DFT results

At the PBEsol level, Ti$_2$SnZrPb$_2$Sr$_2$O$_{12}$ (I4mm, No. 107) ((110) plane strained biaxially by -2%) shows a lattice parameter a of 5.635 Å, a c-axis length of 15.95 Å, a volumetric mass density of 7.131 g/cm3, an average nearest-neighbor distance of 2.081 Å, a smallest first-neighbour distance of titanium of 1.812 Å and a longest Ti bond length in the first coordination shell of 2.029 Å.

According to PBE, ZnMg$_3$O$_4$ (Pmmm, No. 47) has a lattice parameter a of 3.024 Å, a unit-cell parameter b of 4.268 Å, a c-axis length of 6.038 Å, a volumetric mass density of 4.311 g/cm3, an average nearest-neighbor distance of 2.124 Å and a minimum Zn–neighbor distance d$_{min}$ of 2.134 Å.

At the PBEsol level, Co$_6$Mn (Cmcm, No. 63) (remark: doubtful) shows a lattice parameter a of 6.729 Å, a unit-cell parameter b of 5.656 Å, a c-axis length of 7.788 Å, a volumetric mass density of 9.155 g/cm3 and an average nearest-neighbor distance of 2.258 Å.

At the r2SCAN level, In2Ga2P3As (R3m) shows a lattice parameter a of 4.046 Å, a c-axis length of 39.93 Å, a volumetric mass density of 4.724 g/cm3, an average nearest-neighbor distance of 2.453 Å, a smallest first-neighbour distance of gallium of 2.367 Å and a longest Ga bond length in the first coordination shell of 2.445 Å.

According to r2SCAN, Sn$_3$CaSr$_2$O$_9$ (P4/mmm, No. 123) (under an applied pressure of 4.5 GPa) has a lattice parameter a of 4.019 Å, a c-axis length of 12.05 Å, a volumetric mass density of 6.103 g/cm3 and an average nearest-neighbor distance of 2.171 Å.

At the PBEsol level, hafnium titanate (HfTiO$_4$) (C2, No. 5) shows a lattice parameter a of 5.487 Å, a unit-cell parameter b of 5.494 Å, a c-axis length of 5.679 Å, a volumetric mass density of 6.399 g/cm3, an average nearest-neighbor distance of 1.934 Å and a β angle of the conventional unit cell of 118.3 °. Experimentally, HfTiO4 (Pbcn) has a density of 7.21 g/cm³.

According to PBE+D3(BJ), Zr2SeTe3 (P3m1) (P3m1 order with 20% unlike pairs) has a lattice parameter a of 3.818 Å, a c-axis length of 13.31 Å, a volumetric mass density of 6.367 g/cm3 and an average nearest-neighbor distance of 2.834 Å.

According to LDA, Co$_2$CaO$_4$ (Cmcm, No. 63) ((001) plane strained biaxially by -2.25%) has a lattice parameter a of 2.831 Å, a unit-cell parameter b of 9.119 Å, a c-axis length of 9.550 Å, a volumetric mass density of 5.979 g/cm3, an average nearest-neighbor distance of 1.916 Å and a smallest first-neighbour distance of cobalt of 1.850 Å.

According to LDA, InCo$_2$ZrSc (Cmmm, No. 65) (under an applied pressure of 5 GPa) has a lattice parameter a of 9.597 Å, a unit-cell parameter b of 9.857 Å, a c-axis length of 3.239 Å, a volumetric mass density of 7.997 g/cm3, an average nearest-neighbor distance of 2.523 Å and a longest Co bond length in the first coordination shell of 2.755 Å.

At the PBEsol level, cubic LaAlO3 (Pm-3m) shows a lattice parameter a of 3.781 Å, a volumetric mass density of 6.573 g/cm3, an average nearest-neighbor distance of 2.047 Å, a smallest first-neighbour distance of aluminum of 1.890 Å and a longest Al bond length in the first coordination shell of 1.890 Å. As measured, LaAlO3 (Pm-3m) has a = 3.818 Å (ideal cubic perovskite). As measured, LaAlO3 (perovskite, R-3c) has a density of 6.532 g/cm³ (from unit-cell volume).

According to PBEsol, HfZr3S8 (P-4m2) has a lattice parameter a of 4.359 Å, a c-axis length of 12.60 Å, a volumetric mass density of 4.915 g/cm3, an average nearest-neighbor distance of 2.532 Å, a smallest first-neighbour distance of hafnium of 2.528 Å and a longest Hf bond length in the first coordination shell of 2.528 Å.

At the r2SCAN+D3(BJ) level, Sn$_3$Se$_2$S$_4$ (P-1, No. 2) shows a lattice parameter a of 6.431 Å, a unit-cell parameter b of 6.431 Å, a c-axis length of 7.089 Å, a volumetric mass density of 4.912 g/cm3 and an average nearest-neighbor distance of 2.594 Å.